First-principles data

baddeleyite-type HfO₂, Sc-Nb pair (Sc(Hf)–Nb(Hf)), charge +1, spin 1/2, about C1 symmetry, nucleus: O with 3 Hf at 2.03 to 2.16 Å, 2.83 Å from the atom with the most spin by DD-PBE0 on HSE06 geometries => isotropic ¹⁷O hyperfine coupling a -5.87 MHz, axial ¹⁷O hyperfine coupling b (A∥ = a + 2b) -7.25 MHz, quadrupole coupling eQVzz/h of ¹⁷O -1.07 MHz, net spin on the atom (in its Voronoi cell) 0.041 electrons
α-Al2O3 (R-3c), Ga on Al's site next to Zn on Al's site, charge +1, spin 1, about C1 symmetry, nucleus: O with 3 Al at 1.87 to 1.96 Å and 1 Zn at 1.92 Å, 2.76 Å from the atom with the most spin by r2SCAN on HSE06 geometries (remark: HSE06, which gave the structure, may spread the hole too far; in a test radical the isotropic part was over 25% off the all-electron value) => isotropic ¹⁷O hyperfine coupling a -14.4 MHz, axial ¹⁷O hyperfine coupling b (A∥ = a + 2b) -14.0 MHz